Simulation summary

- gaseous CuCp(SMe2)⁻, doublet, in loosely held pieces, anion of: (cyclopentadienyl)(dimethyl sulfide)copper: ωB97X-D3(BJ) net atomic charge of copper in the Hirshfeld scheme 0.28 e, net Hirshfeld spin population at the Cu site 0.01
- gaseous CuBr, name: copper monobromide: ωB97X-D3(BJ) net atomic charge of copper in the Hirshfeld scheme 0.40 e, net atomic charge of bromine in the Hirshfeld scheme -0.40 e
- gaseous CuEt⁺, doublet, cation of: ethylcopper: ωB97X-D3(BJ) net atomic charge of copper in the Hirshfeld scheme 0.74 e, Hirshfeld charge of the ethyl ligand 0.26 e, net Hirshfeld spin population at the Cu site 0.34, spin population (Hirshfeld) of the ethyl fragment 0.66
- gaseous Cu(NEt2)⁺, doublet, cation of: (diethylamido)copper: ωB97X-D3(BJ) net atomic charge of copper in the Hirshfeld scheme 0.61 e, net charge on the diethylamido moiety from Hirshfeld population analysis 0.39 e, net Hirshfeld spin population at the Cu site 0.07, NEt2 Hirshfeld spin population 0.93
- gaseous Cu(allyl), name: (allyl)copper: ωB97X-D3(BJ) net atomic charge of copper in the Hirshfeld scheme 0.31 e, q_Hirshfeld(allyl) -0.31 e
- gaseous Cu(acac)(CO), name: (acetylacetonato)(carbonyl)copper: ωB97X-D3(BJ) net atomic charge of copper in the Hirshfeld scheme 0.42 e, sum of Hirshfeld atomic charges over the acetylacetonate ligand -0.42 e, total Hirshfeld charge of the carbon monoxide ligand 0.00 e